DFT results

H_i point defect near the interface of a-HfO₂ on a-InGa₃Zn₂O₈, depth of 4.9 Å in amorphous InGa₃Zn₂O₈ from interface 1, 1 O neighbor(s) in charge state +1, 1 Ga and 1 Zn neighbor(s) in charge state -1 by HSE06 hybrid DFT (remark: one site in one model; shallow levels aren't counted; its depth differs with its charge) -> stable charge across the gap of amorphous InGa3Zn2O8 1 e